First-principles data

r²SCAN + harmonic transition-state theory predicts that regular Hf–O bond near the interface between amorphous SiO2 and amorphous HfO2 on top of it (2.1 Å into the amorphous HfO2 from interface 1, total charge 0, reaction: Hf-O + HF → Hf-F + H-O) (remark: one path at one site in one model; only H's modes are counted, with one too many at the saddle; no tunnelling; not checked against measurements) has a hydrogen/deuterium rate ratio of the forward reaction at 125 °C of 0.9 and a hydrogen/deuterium rate ratio of the forward reaction at 400 °C of 0.9.

r²SCAN + harmonic transition-state theory gives threefold-coordinated Si atom bonded to two Si and one O, close to the interface of HfO2/SiO2 on Si(001) (0.6 Å into the Si from interface 1, the upper (001) face of Si against SiO2, total charge 0, reaction: Si• + HF → Si-F + H) (remark: one path at one site in one model; the released atom ends up bonded, not free; only H's modes are counted; no tunnelling; not checked against measurements) a hydrogen/deuterium rate ratio of the forward reaction at 125 °C of 4.8, a hydrogen/deuterium rate ratio of the forward reaction at 400 °C of 2.5, a reverse H/D kinetic isotope effect at 125 °C of 2.4 and a reverse H/D kinetic isotope effect at 400 °C of 1.8.

r²SCAN + harmonic transition-state theory predicts that a C dangling bond (backed by three C, a C on a Si site of the top layer) near the interface of SiO2 on the polar faces of 4H-SiC (model 4) (0.9 Å into the 4H-SiC from interface 1, the Si face, (0001), of 4H-SiC against SiO2, total charge 0, reaction: C-H + HF → C-F + H2) (remark: one path at one site in one model; an end point may not be fully relaxed; more than one step, with one saddle converged; a lower spin state wasn't relaxed; only H's modes are counted; no tunnelling; not checked against measurements) has a hydrogen/deuterium rate ratio of the forward reaction at 125 °C of 9.9, a hydrogen/deuterium rate ratio of the forward reaction at 400 °C of 3.4, a reverse H/D kinetic isotope effect at 125 °C of 2.4 and a reverse H/D kinetic isotope effect at 400 °C of 1.9.

r²SCAN + harmonic transition-state theory gives regular Al–O bond near the interface between amorphous Al2O3 and amorphous HfO2 on top of it (0.3 Å into the amorphous Al2O3 from interface 2, total charge 0, reaction: Al-O + H2O → Al-OH + H-O) (remark: one path at one site in one model; only H's modes are counted; no tunnelling; not checked against measurements) a hydrogen/deuterium rate ratio of the forward reaction at 125 °C of 3.8 and a hydrogen/deuterium rate ratio of the forward reaction at 400 °C of 2.3.

r²SCAN + harmonic transition-state theory gives a silicon dangling bond with three oxygen back bonds near the interface between SiO2 and Si(001) (model 2) (2.6 Å into the amorphous SiO2 from interface 1, total charge 0, reaction: Si• + HF → Si-F + H) (remark: one path at one site in one model; the released atom ends up bonded, not free; the reactants have a lower arrangement; only H's modes are counted, with one too many at the saddle; no tunnelling; not checked against measurements) a hydrogen/deuterium rate ratio of the forward reaction at 125 °C of 1.2 and a hydrogen/deuterium rate ratio of the forward reaction at 400 °C of 1.2.

r²SCAN + harmonic transition-state theory gives near-interfacial oxygen vacancy in the Si4O5N2/Si(001) system (0.3 Å into the amorphous Si4O5N2 from interface 1, total charge 0, reaction: Si-Si + H2 → Si-H + H-Si) (remark: one path at one site in one model; only H's modes are counted; no tunnelling; not checked against measurements) a hydrogen/deuterium rate ratio of the forward reaction at 125 °C of 2.2, a hydrogen/deuterium rate ratio of the forward reaction at 400 °C of 2.0, a reverse H/D kinetic isotope effect at 125 °C of 2.4 and a reverse H/D kinetic isotope effect at 400 °C of 1.8.

r²SCAN + harmonic transition-state theory predicts that a near-interface Ga dangling bond backed by three N, Al2O3 on Al0.25Ga0.75N(0001) (0.9 Å into the Al0.25Ga0.75N from interface 1, the Ga face, (0001), of Al0.25Ga0.75N against Al2O3, total charge 0, reaction: Ga-H + H2O → Ga-OH + H2) (remark: one path at one site in one model; only H's modes are counted; no tunnelling; not checked against measurements) has a hydrogen/deuterium rate ratio of the forward reaction at 125 °C of 4.5 and a hydrogen/deuterium rate ratio of the forward reaction at 400 °C of 2.5.

r²SCAN + harmonic transition-state theory predicts that an N dangling bond (backed by three Ga) near the interface of SiO2 on the polar faces of GaN (1.0 Å into the GaN from interface 2, the N face, (000-1), of GaN against SiO2, total charge 0, reaction: N• + H2 → N-H + H) (remark: one path at one site in one model; the reactants have a lower arrangement; only H's modes are counted; no tunnelling; not checked against measurements) has a hydrogen/deuterium rate ratio of the forward reaction at 125 °C of 3.0 and a hydrogen/deuterium rate ratio of the forward reaction at 400 °C of 2.3.

r²SCAN + harmonic transition-state theory gives missing O atom near the interface of amorphous HfO2 with amorphous InGa3Zn2O8 (1.4 Å into the amorphous InGa3Zn2O8 from interface 1, total charge +2, reaction: H in the O vacancy + H on a nearby anion → the vacancy + H2) (remark: one path at one site in one model; only H's modes are counted; no tunnelling; not checked against measurements) a hydrogen/deuterium rate ratio of the forward reaction at 125 °C of 3.3, a hydrogen/deuterium rate ratio of the forward reaction at 400 °C of 2.2, a reverse H/D kinetic isotope effect at 125 °C of 2.4 and a reverse H/D kinetic isotope effect at 400 °C of 2.1.

r²SCAN + harmonic transition-state theory gives an O vacancy near the interface of Al2O3 on cation-terminated In0.5Ga0.5As(001) (5.8 Å into the amorphous Al2O3 from interface 1, the upper cation-terminated (001) face of In0.5Ga0.5As against Al2O3, total charge +1, reaction: H in the O vacancy → the vacancy + H on a nearby anion) (remark: one path at one site in one model; only H's modes are counted; no tunnelling; not checked against measurements) a hydrogen/deuterium rate ratio of the forward reaction at 125 °C of 1.7 and a hydrogen/deuterium rate ratio of the forward reaction at 400 °C of 1.5.

r²SCAN + harmonic transition-state theory gives an N-Ga3 dangling bond near the polar Al0.25Ga0.75N/Si3N4 interfaces (0.9 Å into the Al0.25Ga0.75N from interface 2, the N face, (000-1), of Al0.25Ga0.75N against Si3N4, total charge 0, reaction: N-H + H′2 → N-H′ + HH′) (remark: one path at one site in one model; an end point may not be fully relaxed; more than one step, with one saddle converged; only H's modes are counted; no tunnelling; not checked against measurements) a hydrogen/deuterium rate ratio of the forward reaction at 125 °C of 2.2 and a hydrogen/deuterium rate ratio of the forward reaction at 400 °C of 2.1.

r²SCAN + harmonic transition-state theory gives an O vacancy near the interface of amorphous Al2O3 on amorphous InGaZn4O7 (0.2 Å into the amorphous InGaZn4O7 from interface 2, total charge 0, reaction: the O vacancy + H2 → 2 H on its cations) (remark: one path at one site in one model; only H's modes are counted; no tunnelling; not checked against measurements) a hydrogen/deuterium rate ratio of the forward reaction at 125 °C of 3.3, a hydrogen/deuterium rate ratio of the forward reaction at 400 °C of 2.5, a reverse H/D kinetic isotope effect at 125 °C of 1.7 and a reverse H/D kinetic isotope effect at 400 °C of 1.5.

r²SCAN + harmonic transition-state theory predicts that a Si dangling bond, Si_3 backbonds, near the SiO2/Si0.75Ge0.25(001) interface with Si0.75Ge0.25 pseudomorphic to Si (0.8 Å into the Si0.75Ge0.25 from interface 2, total charge 0, reaction: Si-H + HF → Si-F + H2) (remark: one path at one site in one model; only H's modes are counted; no tunnelling; not checked against measurements) has a hydrogen/deuterium rate ratio of the forward reaction at 125 °C of 3.3, a hydrogen/deuterium rate ratio of the forward reaction at 400 °C of 2.3, a reverse H/D kinetic isotope effect at 125 °C of 2.2 and a reverse H/D kinetic isotope effect at 400 °C of 2.0.

r²SCAN + harmonic transition-state theory gives an O dangling bond (backed by one Ge) near the interface of GeO2 on Ge(001) (5.0 Å into the amorphous GeO2 from interface 2, total charge 0, reaction: O-H → bare O + H on a nearby anion) (remark: one path at one site in one model; only H's modes are counted; no tunnelling; not checked against measurements) a hydrogen/deuterium rate ratio of the forward reaction at 125 °C of 3.3, a hydrogen/deuterium rate ratio of the forward reaction at 400 °C of 2.3, a reverse H/D kinetic isotope effect at 125 °C of 3.3 and a reverse H/D kinetic isotope effect at 400 °C of 2.2.

r²SCAN + harmonic transition-state theory gives host-network oxygen near the interface of a-InGa3Zn2O8 covered by a-Al2O3 (0.8 Å into the amorphous InGa3Zn2O8 from interface 2, total charge +1, reaction: O-H → H on another O, sought towards the channel's middle) (remark: one path at one site in one model; an end point may not be fully relaxed; a higher saddle may be missing; the path dips below its start; the reactants have a lower arrangement; only H's modes are counted; no tunnelling; not checked against measurements) a hydrogen/deuterium rate ratio of the forward reaction at 125 °C of 1.0 and a hydrogen/deuterium rate ratio of the forward reaction at 400 °C of 1.1.

r²SCAN + harmonic transition-state theory gives an O vacancy near the interface of amorphous Al2O3 on the (001) surface of bixbyite In2O3 (4.8 Å into the bixbyite In2O3 from interface 2, total charge +1, reaction: H in the O vacancy → the vacancy + H on a nearby anion) (remark: one path at one site in one model; only H's modes are counted; no tunnelling; not checked against measurements) a hydrogen/deuterium rate ratio of the forward reaction at 125 °C of 1.4, a hydrogen/deuterium rate ratio of the forward reaction at 400 °C of 1.4, a reverse H/D kinetic isotope effect at 125 °C of 4.2 and a reverse H/D kinetic isotope effect at 400 °C of 2.5.